{"compound": "P at the Σ9 (114)[1-10] symmetric tilt grain boundary in fcc Ir", "system": "substituting for Ir, 3.19 solute atoms per nm²", "method": "LAK + Landauer transport", "remark": "the same calculation in r2SCAN missed its lab check on pure metals' clean boundaries; a lower structure may exist; may not be converged", "additional specific resistance due to the solute [fΩ m²]": 0.197, "ASR (area-specific resistance) [fΩ m²]": 0.767, "1 − T̄ (T̄ = mean electron transmission probability) [%]": 60.8, "conductance per area from the Landauer formula [×10¹⁵ S/m²]": 0.7929}
{"compound": "monoclinic ZrO2", "space_group": "P21/c, #14", "system": "N atom occupying an O lattice site neighboring an Y atom occupying a Zr lattice site (N_O–Y_Zr), charge -1, spin 1/2, on the O site with 4 Zr at a mean 2.21 Å, about C1 symmetry, nucleus: O with 4 Zr at 2.14 to 2.34 Å, 2.62 Å from the atom with the most spin", "method": "r²SCAN on HSE06 geometries", "remark": "this charge is never the stable one", "oxygen-17 quadrupole coupling constant (QCC) [MHz]": -0.82, "Voronoi atomic spin population ρ [electrons]": 0.034}
{"compound": "(110)-oriented rutile TiO2 whose fluorinated surface holds 5.2 terminal and 5.2 bridging F ligands per square nanometre", "system": "etch step *TiF + HF(g) → *TiF-F + H (on 1 O) (HF splitting its H-F bond), 1.15 nm² slab cell", "method": "transition-state theory on ωB97M-V//r²SCAN+rVV10", "remark": "not checked against measurements; sensitive to the slab's thickness; the surface is metastable, as it has a lower form", "base-10 logarithm of the forward rate per unoccupied site in s⁻¹, from the gas at 1 Torr, 25 °C": -15.9, "base-10 logarithm of the forward rate per unoccupied site in s⁻¹, from the gas at 1 Torr, 250 °C": -8.1, "base-10 logarithm of the forward rate per unoccupied site in s⁻¹, from the gas at 1 Torr, 600 °C": -4.0, "base-10 logarithm of the forward rate constant in s⁻¹ at 25 °C, with the adsorbed state as the initial state": -10.1, "base-10 logarithm of the forward rate constant in s⁻¹ at 250 °C, with the adsorbed state as the initial state": -0.9}
{"compound": "Hf-site Al near the a-HfO2/a-Al2O3 interface", "system": "at a depth of 1.1 Å in amorphous HfO2 from interface 2, 6-fold coordinated by O", "method": "DFT-HSE06", "remark": "one site in one model; a metastable level; this method missed its lab check; includes rebonding", "E − EV of amorphous HfO2 for the vertical 0 → -1 transition [eV]": 3.01, "Franck-Condon shift in the final state of the 0 → -1 charge transition [eV]": 1.95, "ΔQ (0/-1) [amu^½ Å]": 5.8}